Computed values

Q: What does HSE06 give for monoclinic Cs4AuHCl2 (No. 10)?
A: The calculated E_gap is 3.35 eV.

Q: What does r2SCAN give for tetragonal SrEuZnN2 (No. 107)?
A: The calculated E_gap is 0.00 eV.